{"compound": "H-adsorbed GaAs(110) (θ = 13.3 H/nm², initially adsorbate-free surface)", "system": "removal of one surface atom as GaH3(g), 1.35 nm² cell", "method": "r2SCAN+rVV10", "remark": "not checked against measurements; a rebuilt layer, which a real surface needn't reach; an upper bound", "removal energy at the easiest site found, with any ligands taken from the surface [eV]": 2.35}
{"compound": "initially bare AlN(10-10), after adsorbing 6.5 F per nm²", "system": "removal of one surface atom as AlF3(g), 0.93 nm² cell", "method": "r2SCAN+rVV10", "remark": "not checked against measurements; a rebuilt layer, which a real surface needn't reach; an upper bound", "removal energy at the easiest site found, with any ligands taken from the surface [eV]": 8.37}